Calculated properties

MACE-MPA-0+D3(BJ) (machine-learned potential) gives Al$_{4}$AsO$_{16}$P$_{3}$ (I-4, #82) an elastic modulus C$_{44}$ of 16.44 GPa, a highest Γ-point phonon frequency of the simulation cell of 1150 cm^-1, a mixing energy relative to AlAsO$_{4}$ and AlPO$_{4}$ in the I-4 structure of 0.662 meV/atom, a Poisson's ratio (Voigt–Reuss–Hill average) of 0.109, a polycrystalline P-wave velocity of 4.438 km s⁻¹ and a S-wave velocity of the polycrystalline material of 2.940 km s⁻¹.
PET-MAD-S 1.6+D3(BJ) (machine-learned potential) predicts that an isolated sheet of α-Cl$_{2}$Mg (R-3m, #166) (N = 3 layers) has a cleavage energy of 0.2 J/m².
PBEsol predicts that a film, in (100) orientation, of Ca$_{3}$Hg$_{2}$ (≈8 Å thick, Hg → Mg substitution at the outermost Hg sites) has a work function Φ of 3.1 eV.
PBEsol predicts that Ti$_{\mathrm{Ca}}$ in CaPt$_{4}$Sc (F-43m, #216) (on 1 of 4 sublattice sites) has a DOS within ~0.4 eV of E$_{F}$ of 0.673 states/eV per atom.